DFT results

Q: What does HSE give for In4N2PAs [Pm] (+4.5% shear strain between [010] and [001])?
A: The theoretical bandgap energy is 0.00 eV.